When Mn$_{2}$CdO$_{4}$ (I4$_{1}$/amd) is calculated with r2SCAN+U, the splitting between the top valence band and the next same-spin band is 0.21 eV.